{"compound": "BaO₄", "space_group": "C2/c", "method": "HSE12s", "V/N [Å3/atom]": 13.9}
{"compound": "Ca₂Cl₂SiSr", "space_group": "Immm", "method": "r²SCAN+rVV10", "V/N [Å3/atom]": 27.5}